| compound | functional | remark | theoretical gap with tail states [eV] |
|---|---|---|---|
| amorphous SiO₂–Al₂O₃ (88.9 mol% SiO₂, 11.1 mol% Al₂O₃) | HSE06 | a learned potential made the glass | 6.08 |